Computed values

PBE0-D3(BJ)/SMD//B3LYP-D4 run on splitting of the germanium model compound GeH₂(GeH₃)-GeH₃ at the Ge-Ge bond by the HF₂⁻ anion in water, no extra explicit H2O, [etchant] = 1 M, direct route, no adduct (remark: this method missed its lab check; the change with temperature is unreliable; with so few waters the barrier may be far off; ωB97M-V's barriers for Ge and SiGe are far above those from measured etch rates) finished: log10 k (Eyring, per bond, k in s⁻¹, 80 °C, 1 M etchant) = -8.1
LC-ωPBE-D3(BJ)/SMD//B3LYP-D4 run on Si–Si scission by aqueous N(CH₃)₄⁺/OH⁻ in SiH(OH)₂-SiH₃ (Si cluster model), associative mechanism, 3 additional explicit waters, preformed etchant complex at 1 mol/L (remark: this method missed its lab check; the change with temperature is unreliable; rough, as its top isn't a saddle) finished: log₁₀(k_TST/s⁻¹) per bond (80 °C, [preassociated etchant] = 1 M) = 4.7
ωB97M-V/C-PCM//B3LYP-D4 run on the aqueous cleavage of the Si-H bond of SiH2(CH3)-H (a cluster model of hydrogen-rich SiC or SiCO) by water, 3 further explicit waters, in pure water, direct path with no adduct (remark: this method missed its lab check; the change with temperature is unreliable) finished: log10 of the pseudo-first-order Eyring rate constant per bond in s⁻¹ at 80 °C in pure water = -9.9, log10 of the pseudo-first-order Eyring rate constant per bond in s⁻¹ at 160 °C in pure water = -7.2
r²SCAN-D4/SMD//B3LYP-D4 run on the aqueous cleavage of the Si-Ge bond of Si(GeH3)3-GeH3 (a cluster model of SiGe) by NH2O⁻, 3 further explicit waters, etchant at 1 mol/L, associative path (remark: this method missed its lab check; the change with temperature is unreliable; ωB97M-V's barriers for Ge and SiGe are far above those from measured etch rates) finished: log10 k (Eyring, per bond, k in s⁻¹, 80 °C, 1 M etchant) = 1.1